r2SCAN-L predicts that MgSc2Ru4Al (P4/mmm) has a D(E) averaged from about 0.4 eV below to about 0.4 eV above EF of 0.991 states/eV per atom.